Simulation summary

formula & space group & case & functional & remark & result \\
\hline
cubic Mg2Ge & - & substitutional Te on the Mg site (TeMg), 1 in every 32 substituted & PBEsol & - & calculated gap between filled and empty levels 0.137 eV \\
KAuTe & P63/mmc & Pb substituting for Au, 12.5% Pb & MS0 & doubtful: the moment doesn't fit the electron count, so bands are partly filled on this k-mesh & calculated gap between filled and empty levels 0.000 eV \\
Ge11C & C2, monoclinic & neutral Ge self-interstitial (Ge_{i}), 24-atom supercell & r2SCAN & - & calculated gap between filled and empty levels 0.000 eV \\
Al3Ga3In2Sb8 & P1, triclinic & substitutional Sn on the Sb site (SnSb) (site 6 of 8), 1 in every 16 substituted & HSE06 & - & calculated gap between filled and empty levels 0.000 eV \\
Ge2OF4 & Cc, monoclinic & neutral H interstitial (H_{i}), 28-atom supercell & DD-r2SCANH & - & calculated gap between filled and empty levels 4.979 eV; net spin moment of the cell 1 μB \\
InGa2As3 & P1 & Sn substituting for In, 1 in 6 & LDA & - & calculated gap between filled and empty levels 0.000 eV \\
ZrTiSn2Se8 & P3m1 & Bi substituting for Sn (site 2 of 2), 1 in 6 & SCAN+rVV10 & - & calculated gap between filled and empty levels 0.000 eV \\
chalcopyrite CdGeP2 & I-42d, tetragonal & substitutional Pt on the Cd site (PtCd), 1 in every 10 substituted & r2SCAN & - & calculated gap between filled and empty levels 0.469 eV \\
Cd2Zn3S5 & Cm & Sb substituting for S (next to 4 Zn), 1 in 15 & r2SCAN0 & - & calculated gap between filled and empty levels 0.000 eV \\
MnCa2SbO6 & C2/m, monoclinic & neutral Ca on the Sb site (CaSb), 40-atom supercell & HSEsol & not the ground state & calculated gap between filled and empty levels 0.000 eV; net spin moment of the cell 13 μB; largest spin moment on one atom 3.069 μB \\
cinnabar (HgS) & P3221, trigonal & substitutional C on the S site (CS), 1 in every 12 substituted & HSE06+D3(BJ) & - & calculated gap between filled and empty levels 0.925 eV \\
MgPb3S3Se & R3m & - & PBEsol & - & calculated gap between filled and empty levels 0.153 eV \\
ZrCuCsSe3 & Cmcm, orthorhombic & - & LDA & - & calculated gap between filled and empty levels 0.184 eV \\
HgCd7Se7Te & P3m1, trigonal & substitutional Ga on the Cd site (GaCd) (site 4 of 7), 14.3% Ga substitution & LDA & - & calculated gap between filled and empty levels 0.000 eV \\
InB4PSb4 & I-4, tetragonal & neutral In self-interstitial (In_{i}), 30-atom supercell & LDA & - & calculated gap between filled and empty levels 0.000 eV \\
NaCl-type GaN & - & substitutional vanadium on the Ga site, 1 in every 16 substituted & HSE06 & - & calculated gap between filled and empty levels 1.035 eV; net spin moment of the cell 2 μB; largest spin moment on one atom 1.871 μB \\